Crystal & Space group & Method & Cell volume per atom [Å³ per atom] \\
\hline
SnGe$_7$ & #25 & PET-OMat-S (machine-learned potential) & 25.4 \\
Zn$_2$PdBa & #166 & HISS+SOC & 24.7 \\